Calculated properties

compound & symmetry & theory & ΔEf [eV atom⁻¹] \\
\hline
MgBeHg2S4 & #121 & HSE06 & -0.8 \\
Ti4Mo4C3N & #107 & PBEsol & -0.7 \\
WNbSiN & #25 & r²SCAN & -0.3 \\
BaCaLaNbO6 & #8 & RPA@r2SCAN & -3.2 \\